DFT results

crystal	symmetry	functional	remark	energy of mixing from AlB5N5As and GaB5N5As in the Cm structure [meV/atom]
ordered Al0.5Ga0.5B5N5As	P1	r²SCAN+D3(BJ)	doubtful: the cells may differ in a second way, such as a distortion that only some of them made, so their differences needn't come from the stated change	-6.402